Relaxed structures from a DFT study of an ordered monolayer of the carboxylic acid C9H18O2 (R-COOH → RCOO* + ½ H2, R = octyl) on bare Ru(10-10)

They can include metastable forms, forms that only their symmetry keeps from distorting, and reference structures, such as a clean host or a free molecule. Many lattices were held, and may come from another functional. Learned potentials proposed many of the starting structures, and made any amorphous part.

A slab (9 C, 17 H, 2 O and 16 Ru atoms), relaxed in rev-vdW-DF2 with the first 8 atoms held:
44
Lattice="-2.697 4.2518 0 -2.697 -4.2518 0 0 0 42" pbc="T T F"
Ru -2.697 -3.189 1
Ru -2.697 1.063 1
Ru -4.045 -1.063 1.779
Ru -1.349 -1.063 1.779
Ru -4.045 1.063 3.336
Ru -1.349 1.063 3.336
Ru -2.697 -1.063 4.114
Ru -2.697 3.189 4.114
Ru -2.696 -3.181 5.719
Ru -2.697 1.071 5.72
Ru -4.045 -1.074 6.509
Ru -1.347 -1.075 6.494
Ru -1.347 1.03 8.01
Ru -4.045 1.05 8.018
Ru -2.705 -1.028 8.784
Ru -2.686 3.22 8.792
O -2.908 -1.455 10.79
O -2.475 2.801 10.806
C -4.035 -1.706 11.341
H -2.05 -3.229 12.547
H -1.863 0.886 12.508
C -1.34 1.849 12.679
C -2.652 -2.65 13.271
H -2.121 -1.688 13.396
H -1.987 2.42 13.369
H -0.558 -0.095 14.473
H -3.43 0.021 14.535
C -2.726 -3.383 14.61
C -4.053 0.61 15.237
H -3.347 -2.801 15.32
H -3.524 1.575 15.37
H -4.659 -1.077 16.45
H -2.14 -0.965 16.528
C -4.131 -0.112 16.582
C -2.765 -0.366 17.219
H -4.757 0.478 17.278
H -2.233 0.599 17.341
H -3.371 -2.037 18.448
H -3.526 2.342 18.538
C -2.845 -1.072 18.573
C -1.473 -1.31 19.203
H -3.472 -0.473 19.26
H -0.952 -0.355 19.389
H -1.551 -1.841 20.164

A slab (9 C, 17 H, 2 O and 16 Ru atoms), relaxed in rev-vdW-DF2 with the first 8 atoms held:
44
Lattice="5.394 0 0 0 4.2518 0 0 0 42" pbc="T T F"
Ru 0 1.063 1
Ru 2.697 1.063 1
Ru 1.349 3.189 1.779
Ru 4.045 3.189 1.779
Ru 1.349 1.063 3.336
Ru 4.045 1.063 3.336
Ru 0 3.189 4.114
Ru 2.697 3.189 4.114
Ru 2.697 1.068 5.728
Ru 5.393 1.067 5.728
Ru 1.347 3.182 6.502
Ru 4.046 3.183 6.492
Ru 1.348 1.049 8.019
Ru 4.047 1.051 8.019
Ru 0.009 3.207 8.792
Ru 2.686 3.209 8.783
O 0.219 2.91 10.827
O 2.484 2.915 10.809
C 1.358 2.726 11.385
H 3.08 0.925 12.634
C 1.363 2.226 12.81
H 0.601 1.428 12.868
H 3.465 2.55 13.194
C 2.726 1.736 13.298
H 0.983 3.042 13.457
H 4.424 4.234 14.635
C 2.674 1.25 14.746
H 1.945 0.421 14.837
H 4.754 1.623 15.211
C 4.028 0.789 15.284
H 2.285 2.063 15.394
H 0.332 3.288 16.648
C 3.966 0.295 16.73
H 3.245 3.71 16.801
H 0.647 0.682 17.211
C 5.318 4.099 17.285
H 3.558 1.101 17.371
H 1.632 2.345 18.655
C 5.252 3.613 18.734
H 4.523 2.783 18.806
C 1.213 3.157 19.275
H 1.942 3.984 19.27
H 4.852 0.172 19.372
H 1.136 2.783 20.308

A slab (9 C, 17 H, 2 O and 16 Ru atoms), relaxed in rev-vdW-DF2 with the first 8 atoms held:
44
Lattice="5.394 0 0 0 4.2518 0 0 0 42" pbc="T T F"
Ru 0 1.063 1
Ru 2.697 1.063 1
Ru 1.349 3.189 1.779
Ru 4.045 3.189 1.779
Ru 1.349 1.063 3.336
Ru 4.045 1.063 3.336
Ru 0 3.189 4.114
Ru 2.697 3.189 4.114
Ru 0.001 1.06 5.729
Ru 2.696 1.06 5.729
Ru 1.349 3.195 6.493
Ru 4.044 3.195 6.502
Ru 1.349 1.074 8.02
Ru 4.045 1.075 8.02
Ru 2.707 3.173 8.791
Ru 5.383 3.171 8.784
O 2.915 3.433 10.83
O 5.179 3.436 10.814
C 4.052 3.601 11.395
H 0.354 1.13 12.691
C 4.053 4.048 12.838
H 3.273 0.573 12.931
H 0.767 3.753 13.214
C 0.014 0.299 13.337
H 3.698 3.199 13.456
H 1.681 2.054 14.701
C 5.349 0.753 14.796
H 4.603 1.565 14.905
H 2.042 0.412 15.251
C 1.302 1.23 15.339
H 4.979 4.171 15.427
H 2.983 2.981 16.715
C 1.238 1.702 16.792
H 0.506 2.528 16.878
H 3.319 1.335 17.263
C 2.587 2.161 17.347
H 0.844 0.881 17.423
H 4.285 3.917 18.72
C 2.522 2.634 18.801
H 1.786 3.455 18.883
H 4.612 2.278 19.324
C 3.876 3.099 19.337
H 2.134 1.814 19.433
H 3.801 3.467 20.372

A slab (18 C, 34 H, 4 O and 40 Ru atoms), relaxed in rev-vdW-DF2 with the first 20 atoms held:
96
Lattice="2.697 8.5036 0 -5.394 4.2518 0 0 0 42" pbc="T T F"
Ru 0 1.063 1
Ru -2.697 5.315 1
Ru 0 5.315 1
Ru -2.697 9.566 1
Ru 0 9.566 1
Ru -4.045 3.189 1.779
Ru -1.348 3.189 1.779
Ru -4.045 7.441 1.779
Ru -1.349 7.441 1.779
Ru 1.348 7.441 1.779
Ru -1.349 1.063 3.336
Ru -4.045 5.315 3.336
Ru -1.349 5.315 3.336
Ru 1.349 5.315 3.336
Ru -1.349 9.566 3.336
Ru -2.697 3.189 4.114
Ru 0 3.189 4.114
Ru -2.697 7.441 4.114
Ru 0 7.441 4.114
Ru -2.697 11.692 4.114
Ru -0.002 1.066 5.721
Ru -2.697 5.31 5.725
Ru 0 5.319 5.716
Ru -2.696 9.579 5.723
Ru -0.001 9.574 5.722
Ru -1.35 3.184 6.509
Ru -4.04 7.426 6.489
Ru -1.355 7.436 6.49
Ru 1.348 7.433 6.504
Ru -1.349 11.687 6.504
Ru -4.047 5.292 8.031
Ru -1.355 5.306 8.028
Ru 1.352 5.295 8.011
Ru 1.352 9.546 8.028
Ru -1.348 9.56 8.028
Ru -2.697 7.446 8.725
Ru -2.681 3.193 8.804
Ru 0.012 3.23 8.774
Ru -0.012 7.469 8.785
Ru -2.715 11.729 8.798
O -2.425 2.869 10.838
O -0.168 3.05 10.818
O 0.178 6.941 10.778
O -2.952 11.215 10.779
C 1.313 6.67 11.309
C -1.279 2.789 11.402
H -3.165 8.359 11.916
H -0.118 0.516 12.271
H -1.999 9.566 12.482
C 1.327 5.944 12.63
C -2.982 9.114 12.705
C -1.201 2.308 12.83
H 0.324 5.521 12.794
H -4.482 6.083 12.818
C -0.043 1.319 13.026
H -2.171 1.855 13.092
H 1.495 6.694 13.427
H -1.069 3.189 13.49
H -1.977 6.608 13.488
H -1.667 11.664 13.837
H -0.876 7.877 14.034
C -2.962 8.447 14.079
C -1.856 7.406 14.247
H -3.943 7.972 14.276
C -0.017 0.71 14.425
H -3.31 4.448 14.42
C -4.28 3.949 14.61
H 1.708 8.723 14.636
H -2.845 9.225 14.859
H -0.811 4.958 15.143
H 0.08 1.513 15.183
H -0.553 9.986 15.449
H 0.259 6.259 15.677
C -1.838 6.797 15.651
C -0.721 5.782 15.88
H -2.815 6.317 15.854
H -2.171 2.769 16.004
C -1.569 11.818 16.001
C -0.453 10.793 16.201
H -2.548 11.333 16.192
H -1.745 7.611 16.397
H 0.345 3.35 16.804
H -4.173 4.11 16.766
H 0.607 8.34 17.068
C -0.714 5.197 17.292
H 1.401 4.664 17.365
C 0.416 4.191 17.515
H -1.689 4.715 17.49
C -0.441 10.179 17.602
H -1.027 1.128 17.666
C 0.682 9.161 17.8
H -1.42 9.7 17.795
H -0.627 6.021 18.024
H -3.044 2.484 18.351
H 0.396 3.772 18.533
H 0.656 8.717 18.807

A slab (18 C, 34 H, 4 O and 40 Ru atoms), relaxed in rev-vdW-DF2 with the first 20 atoms held:
96
Lattice="-10.788 4.2518 0 -2.697 -4.2518 0 0 0 42" pbc="T T F"
Ru -2.697 -3.189 1
Ru -10.788 1.063 1
Ru -8.091 1.063 1
Ru -5.394 1.063 1
Ru -2.697 1.063 1
Ru -9.439 -1.063 1.779
Ru -6.742 -1.063 1.779
Ru -4.045 -1.063 1.779
Ru -1.348 -1.063 1.779
Ru -9.439 3.189 1.779
Ru -4.045 -3.189 3.336
Ru -12.136 1.063 3.336
Ru -9.439 1.063 3.336
Ru -6.742 1.063 3.336
Ru -4.045 1.063 3.336
Ru -8.091 -1.063 4.114
Ru -5.394 -1.063 4.114
Ru -2.697 -1.063 4.114
Ru -10.788 3.189 4.114
Ru -8.091 3.189 4.114
Ru -5.395 -3.184 5.722
Ru -2.7 -3.178 5.723
Ru -10.787 1.056 5.724
Ru -8.091 1.063 5.722
Ru -5.393 1.067 5.727
Ru -9.436 -1.068 6.508
Ru -6.74 -1.065 6.492
Ru -4.05 -1.063 6.508
Ru -1.34 -1.066 6.49
Ru -9.448 3.186 6.49
Ru -4.039 -3.198 8.024
Ru -6.743 1.046 8.026
Ru -12.137 1.059 8.034
Ru -9.447 1.061 8.028
Ru -4.044 1.067 8.028
Ru -10.789 3.19 8.724
Ru -8.105 -1.061 8.781
Ru -5.381 -1.036 8.79
Ru -2.686 -1.03 8.782
Ru -8.103 3.178 8.78
O -5.143 -1.306 10.827
O -2.877 -1.317 10.822
O -10.605 -1.095 10.848
O -8.337 -1.08 10.817
C -4.012 -1.498 11.392
C -9.464 -1.083 11.428
H -4.256 -3.136 12.664
H -8.686 1.019 12.657
C -4.01 -2.062 12.791
C -9.399 -1.019 12.927
H -11.211 1.194 12.924
H -2.982 -2.012 13.183
H -8.531 -1.622 13.228
H -5.999 -1.368 13.243
H -4.524 0.668 13.345
C -9.229 0.435 13.421
H -7.608 2.789 13.362
H -10.058 3.237 13.603
C -5.015 -1.411 13.744
C -10.539 1.127 13.801
C -4.611 -0.012 14.216
H -8.586 0.418 14.318
C -10.299 2.515 14.405
H -11.056 0.497 14.548
H -5.132 -2.065 14.625
H -1.576 -1.103 14.621
H -3.603 -0.06 14.671
H -6.584 0.681 14.719
H -7.588 -1.655 15.107
H -9.403 2.465 15.057
H -2.928 -3.35 15.204
C -5.611 0.554 15.229
C -11.461 3.033 15.251
C -5.217 1.88 15.881
H -5.783 -0.197 16.023
C -0.371 0.103 15.956
H -11.715 2.27 16.011
H -7.232 2.649 16.032
H -2.429 0.547 16.443
H -7.035 -2.523 16.537
H -12.888 0.015 16.489
H -8.333 0.285 16.539
C -9.05 -1.745 16.692
H -3.806 -1.577 16.836
C -1.45 0.523 16.955
C -8.685 -0.403 17.327
H -10.697 0.43 17.393
H -6.678 1.804 17.483
C -3.876 -2.37 17.598
H -1.539 -0.251 17.738
H -7.828 -0.544 18.012
C -9.85 0.243 18.075
H -2.923 -2.378 18.153
H -4.672 -2.089 18.306
H -9.562 1.21 18.52
H -10.215 -0.407 18.888

A slab (18 C, 34 H, 4 O and 40 Ru atoms), relaxed in rev-vdW-DF2 with the first 20 atoms held:
96
Lattice="2.697 8.5036 0 -5.394 4.2518 0 0 0 42" pbc="T T F"
Ru 0 1.063 1
Ru -2.697 5.315 1
Ru 0 5.315 1
Ru -2.697 9.566 1
Ru 0 9.566 1
Ru -4.045 3.189 1.779
Ru -1.348 3.189 1.779
Ru -4.045 7.441 1.779
Ru -1.349 7.441 1.779
Ru 1.348 7.441 1.779
Ru -1.349 1.063 3.336
Ru -4.045 5.315 3.336
Ru -1.349 5.315 3.336
Ru 1.349 5.315 3.336
Ru -1.349 9.566 3.336
Ru -2.697 3.189 4.114
Ru 0 3.189 4.114
Ru -2.697 7.441 4.114
Ru 0 7.441 4.114
Ru -2.697 11.692 4.114
Ru -0.001 1.071 5.722
Ru -2.699 5.319 5.721
Ru 0 5.311 5.725
Ru -2.697 9.571 5.716
Ru 0.001 9.579 5.723
Ru -1.348 3.183 6.504
Ru -4.047 7.436 6.51
Ru -1.344 7.426 6.489
Ru 1.343 7.436 6.49
Ru -1.349 11.685 6.505
Ru -4.041 5.294 8.029
Ru -1.35 5.292 8.032
Ru 1.342 5.306 8.029
Ru -1.345 9.547 8.013
Ru 1.348 9.56 8.029
Ru 0 7.445 8.726
Ru -2.715 3.223 8.799
Ru 0.015 3.192 8.804
Ru -2.685 7.481 8.774
Ru -2.71 11.721 8.787
O -2.95 2.722 10.785
O 0.274 2.864 10.84
O -2.865 7.311 10.819
O -2.517 11.216 10.786
C -1.384 10.941 11.318
C -3.974 7.045 11.403
H -0.488 8.374 11.923
H -2.798 4.784 12.267
H 0.689 9.567 12.493
C -1.373 10.218 12.64
C -0.299 9.125 12.715
H -1.777 6.102 12.825
C -3.892 6.567 12.832
H -2.38 9.804 12.807
C -2.73 5.582 13.027
H 0.534 1.858 13.097
H -1.197 10.967 13.437
H 0.668 6.602 13.49
H -3.763 7.449 13.491
H -1.667 3.164 13.823
H 1.787 7.852 14.043
C -0.291 8.452 14.087
C 0.8 7.394 14.253
H -1.279 7.992 14.281
H -0.606 4.441 14.415
C -2.706 4.965 14.422
C -1.579 3.946 14.601
H -3.679 4.477 14.631
H -0.163 9.226 14.87
H -3.586 9.18 15.141
H -2.606 5.763 15.185
H -0.57 1.468 15.418
C 0.807 6.78 15.655
H -2.497 10.465 15.676
H -0.176 6.312 15.855
C -3.482 10.001 15.88
H 0.519 2.736 15.992
C -1.571 3.301 15.988
C -0.465 2.265 16.181
H -2.554 2.825 16.175
H 0.911 7.59 16.403
H -1.471 4.091 16.759
H -2.437 7.559 16.798
H -4.835 4.038 17.022
C -3.48 9.413 17.291
H -1.37 8.861 17.365
H 0.934 4.688 17.489
C -2.36 8.397 17.512
C -0.465 1.633 17.573
H -3.756 5.308 17.636
H -1.451 1.164 17.757
C -4.75 4.85 17.763
H -3.386 10.235 18.025
H -0.364 2.43 18.333
H -2.385 7.973 18.528
H -4.785 4.395 18.765
